Computed values

r2SCAN on r2SCAN+rVV10 geometries predicts that a surface Ge atom (bonded to 3 Ge, and to Al of the adsorbate; 0.3 Å below the adsorbate-free surface's top heavy atom; one of 2 alike) beside the adsorbed product of the step AlMe2* → AlMe* + Me* (earlier: AlMe3 monomer dissociates at its bond to Me) on bare Ge(100), with buckled dimers (p(2×2)) (coverage 0.78 per nm²) (remark: the product may have lower forms) has a Bader charge of Ge (ground state) of -0.54 e and a Bader charge of Ge (with the core hole, counting its charge) of -0.78 e.

r2SCAN on r2SCAN+rVV10 geometries gives a Ge atom (in GeH; bonded to H, and to 3 Pd of the surface) of reacted GeH4 (split into GeH (on Pd) and 3 × H (on Pd)) on uncovered (111) face of palladium (adsorbed at an areal density of 0.95/nm²) (remark: other products may be lower) a Bader charge of Ge (ground state) of 0.82 e, a Bader charge of Ge (with the core hole, counting its charge) of 0.52 e and an adsorbate's gain of Bader electrons with the core hole (which overstates the charge transfer) of 1.23.

DFT-r2SCAN gives Ge on Si's site next to Ge on Si's site in β-Si3N4 (space group P63/m) (charge -2, atom: Ge with 3 N at 1.95 to 2.00 Å, part of the defect) a Bader charge of Ge (ground state) of 1.11 e.

DFT-r2SCAN gives Ge on Al's site next to La on Al's site in α-Al2O3 (space group R-3c) (charge -1, atom: Ge with 6 O at 2.04 to 2.32 Å, part of the defect) a Bader charge of Ge (ground state) of 1.35 e.

DFT-r2SCAN predicts that an extra Ge atom in amorphous AlN (charge +2, mean over cells' lowest sites) (remark: a learned potential made the glass) has a Bader charge of Ge of 0.84 e and a net spin moment of 0.0 μB.